Crystal & Space group & Case & Functional & Remark & Result \\
\hline
ordered Ga0.5Al0.5As0.75Sb0.25 & Cmm2, no. 35 & - & MN15 & - & theoretical smallest direct gap 2.341 eV \\
BeMn2O8 & P-3m1, no. 164 & - & r²SCAN+D3(BJ) & - & density 3.024 g/cm³; mean distance to the nearest neighbour 1.607 Å; lattice constant a 5.139 Å; lattice constant c 5.928 Å; mean distance from the Be site to its 6 nearest neighbours 1.802 Å \\
perovskite cadmium metastannate & - & - & DFT (r2SCAN) & - & lowest optical phonon at the zone centre (negative if imaginary) 60.93 cm⁻¹ \\
HgGaS2 & I4/mcm & - & hybrid DFT (HSE06) & - & lowest optical phonon at the zone centre (negative if imaginary) -248.7 cm⁻¹ \\
Nb2Mo3 & R-3m, no. 166 & at 4 GPa & hybrid DFT (HSE06) & - & density of states within about 0.2 eV of the Fermi level 0.432 states/eV per atom \\
YbWF6 & Fm-3m, no. 225 & - & SevenNet-0 (machine-learned potential) & without LO-TO splitting & highest zone-center phonon 596 cm⁻¹ \\
LiIn2PS2 & I-4m2 & - & hybrid DFT (HSE06) & doubtful: it includes the strain energy of another functional's geometry & formation energy -0.80 eV per atom \\
Mg4GeSiO8 & P3m1 & - & rigid-ion Morse (force field) & - & volume 11.1 Å³ per atom \\
SrPt2Au3 & P6/mmm & - & BEEF-vdW & - & elastic constant C33 200.9 GPa; elastic constant C44 40.06 GPa; Poisson's ratio (Hill average) 0.333; longitudinal speed of sound in a polycrystal 3.293 km/s; transverse speed of sound in a polycrystal 1.648 km/s; elastic Debye temperature 198.3 K \\
SnGeSTe & Pm & +1% biaxial strain in the (100) plane & DFT (PBEsol) & without LO-TO splitting & highest zone-center phonon 213 cm⁻¹ \\
MgZn5Se4Te2 & P3m1, no. 156 & - & PBEsol+U & - & volume 24.5 Å³ per atom \\
Ir6Zn3Zr2Al & Immm, no. 71 & - & DFT (PBEsol) & - & density of states within about 0.4 eV of the Fermi level 0.238 states/eV per atom; shear modulus (Hill average) 91.18 GPa; Young's modulus (Hill average) 241.7 GPa; highest zone-centre vibration of the computed cell 356.7 cm⁻¹; energy of mixing from Ir2ZnAl and Ir2ZnZr in the Fm-3m structure -13.80 meV/atom; Poisson's ratio (Hill average) 0.326 \\